{"compound": "ferric oxide (Fe2O3)", "space_group": "#1", "method": "r2SCAN+U", "computed band gap [eV]": 1.72, "lab value": "Fe2O3 (α): band gap 2.2 eV (n-type)"}
{"compound": "Cu3HfO5 (copper hafnium oxide)", "space_group": "#14", "method": "r²SCAN", "D_calc [g/cm3]": 7.53, "energy above the convex hull of competing phases [meV/atom]": 47, "cohesive energy of the solid [eV/atom]": 5.32}